When one Kr atom in glassy MgAl2O4 (at one cell's lowest site, centred 0.26 Å from the nearest atom of the undisturbed glass, closest contact Kr to Mg 2.60 Å, at rest) is calculated with r²SCAN+rVV10 (remark: a learned potential made the glass; bonds of the glass change), the largest harmonic wavenumber of the guest species with the host immobilized is 190 1/cm, the 2nd highest harmonic normal-mode frequency of the gas species with the glass network fixed is 150 1/cm and the harmonic wavenumber ν̃ of the 3rd highest guest mode in a rigid glass matrix is 100 1/cm.
We ran optB88-vdW//rev-vdW-DF2 on atomic H adsorbed on Al-terminated RuAl(100) precovered with 1.9 dmbd per nm² (1.61 nm² cell, dmbd: 2,3-dimethylbutadiene) (remark: the same calculation in rev-vdW-DF2 missed its lab check on clean surfaces) and found that its energy of formation from H2(g) is -0.23 eV.
When gaseous MoCl4(NCMe)2 (name: bis(acetonitrile)tetrachloromolybdenum) is calculated with PBE0-D3(BJ)//ωB97X-D3(BJ) (remark: not checked against measurements; the ion may have a lower form), the AEA is 2.47 eV.
When an O atom (neighbours Ga at 1.87 Å (which has 4 O), Ga at 1.91 Å (4 O), Ga at 1.92 Å (3 O); 3.22 Å from the defect) at an O vacancy (charge 0; the missing O was bonded to 3 Ga; nearest metals Ga at 1.4 Å, Ga at 1.7 Å, Ga at 2.5 Å, Ga at 3.3 Å and Ga at 3.4 Å) in amorphous Ga2O3 (1 eV broadening, energy scale calibrated to ZnO's measured peak) is calculated with r²SCAN with a full core hole (remark: not checked against measurements; a learned potential made the glass), the oxygen K-edge photoabsorption cross section at peak 1 of 3 is 0.85 Mb, the peak absorption cross section at the oxygen K edge (2nd peak out of 3) is 1.39 Mb and the O K-edge XAS peak height (absolute cross section, 3rd of 3 peaks) is 0.39 Mb.
We ran HSE06 on a near-interface oxygen interstitial in SiO2/4H-SiC(11-20) (0.6 Å into the amorphous SiO2 from interface 1, bonded to 2 Si at charge +2, bonded to 2 Si at charge -2) (remark: one site in one model; the defect moves or rebonds away from this site; this method missed its lab check) and found that its isotropic part of the C-13 hyperfine tensor on the atom with the most spin, charge state +1 is 180.6 MHz.
When the etch step HCl(g) → Cl (on 1 Hf) + H (on 1 O), with the surface's H-O formed, and O-H parted (HCl splitting its H-Cl bond, starting over Hf and O) on hydroxylated monoclinic HfO2(-111), with 2.3 terminal OH and 2.3 bridging OH per nm² (1.31 nm² cell) is calculated with RPBE//r²SCAN+rVV10 (remark: not checked against measurements), the adsorption energy before reaction (negative if bound) is 0.01 eV and the reaction energy from the separated reactants to the product is -0.93 eV.
When a hafnium–silicon defect pair (HfZr–SiZr) in m-ZrO2 (charge 0, C1 symmetry) is calculated with RPBE at r²SCAN's lattice (remark: the structure may be metastable in r2SCAN), the interatomic distance d_Si–O from the defect Si, averaged over 3 adjacent O atoms is 1.674 Å.
We ran r²SCAN + Landauer transport on Zn at the Σ7 (111) twist grain boundary of fcc Cu (substituting for Cu, 2.58 solute atoms per nm²) (remark: this method missed its lab check on pure metals' clean boundaries; the solute changed the boundary's structure; may not be converged) and found that its segregation-induced change in GB specific resistance is 0 fΩ m², its area-normalized resistance is 0.104 fΩ m², its mean electron reflectivity is 10.4 % and its G/A (Landauer) is 1.000 ×10¹⁵ S/m².
We ran PW6B95-D3(BJ)//ωB97X-D3(BJ) on the product complex of the gas-phase ligand exchange MoOCl3 + Zn(C2H5)2 → MoO(C2H5)Cl2 + Zn(C2H5)Cl (doublet) (remark: not checked against measurements) and found that its H − H(separated reactants) at 298 K is -157.7 kJ/mol.
We ran a mean-field microkinetic model on rev-vdW-DF2 (worse than guessing on published processes) on thermal ALD of Mo on Mo(111) using MoF6 and B2H6 (doses: 10 Pa for 2 s then 100 Pa for 10 s, with 5 s purges) (remark: this model missed its lab check; saturation is unsure, as dense layers rebuild the surface; etching; that may be false, as this functional puts deposition too far uphill) and found that its net growth per cycle (GPC) of Mo at 200 °C is -3.9 atoms/nm², its net growth per cycle (GPC) of Mo at 300 °C is -3.0 atoms/nm² and its net growth per cycle (GPC) of Mo at 400 °C is -4.9 atoms/nm².
When Hf-site Ga near the a-HfO2/a-InGaZn4O7 interface (6.0 Å into the amorphous HfO2 from interface 2, at a site bonded to 6 O) is calculated with HSE06 (remark: one site in one model; a charge may be bound only by the small cell), the total spin magnetisation in charge state 0 is 1 μ_B, the d_min of the Ga atom (bond to O, q = 0) is 1.842 Å, the IAO charge on the gallium atom (q = 0) is 1.04 e and the largest Hirshfeld atomic magnetic moment, on O, in charge state 0 is 0.73 μ_B.
We ran ωB97X-D3(BJ) on the reactant complex (RC) of the protolysis RuCl4(g) + N2H4(g) → Ru(NH2NH)Cl3(g) + HCl(g) (singlet) and found that its Ru–Cl distance (bond broken in the reaction) is 2.20 Å, its Mayer bond order for the ruthenium–chlorine bond that undergoes cleavage in the reaction is 1.02, its H–N distance (bond broken in the reaction) is 1.02 Å, its Mayer bond order for the hydrogen–nitrogen bond that undergoes cleavage in the reaction is 0.98, its r_Ru–N (bond formed during the reaction) is 2.15 Å and its ruthenium-nitrogen bond order from Mayer analysis for the bond that the reaction forms is 0.56.